r2SCAN meta-GGA run on Bi4HgAu5Cs5 (space group No. 10) finished: V/N = 42.4 Å^3/atom
r²SCAN+rVV10 run on TiSn3O5 (space group P21/c) finished: V/N = 15.9 Å^3/atom
r²SCAN+rVV10 run on W2SnZrN6 (space group No. 143) finished: V/N = 16.1 Å^3/atom
r²SCAN+U run on ZrTiVO6 (space group Pca21) finished: V/N = 10.4 Å^3/atom
r2SCAN meta-GGA run on Al4Mo3Ti9 (space group No. 25) finished: V/N = 16.1 Å^3/atom
r²SCAN+rVV10 run on AlGa2SbTe6 (space group No. 8) finished: V/N = 33.5 Å^3/atom
r²SCAN+D4 run on WO2I2 (space group No. 87) finished: V/N = 29.7 Å^3/atom
r²SCAN+rVV10 run on VScMgS4 (space group No. 8) finished: V/N = 19.1 Å^3/atom
r2SCAN meta-GGA run on BaYCuO3 (space group Pnma) finished: V/N = 17.8 Å^3/atom
r2SCAN meta-GGA run on Al2GaScO6 (space group No. 146) finished: V/N = 9.5 Å^3/atom
r2SCAN meta-GGA run on W4CaNa3N8 (space group No. 160) finished: V/N = 11.2 Å^3/atom
r²SCAN+rVV10 run on GaCu5O3S (space group No. 164) finished: V/N = 13.4 Å^3/atom
r²SCAN+U+rVV10 run on SnCoBi2O6 (space group No. 4) finished: V/N = 12.9 Å^3/atom
r²SCAN+U run on Mn2GeWO6 (space group P-1) finished: V/N = 11.2 Å^3/atom
r2SCAN meta-GGA run on AlZnN (space group No. 143) finished: V/N = 12.1 Å^3/atom
r²SCAN+rVV10 run on Bi4Ni2Mg (space group No. 63) finished: V/N = 23.9 Å^3/atom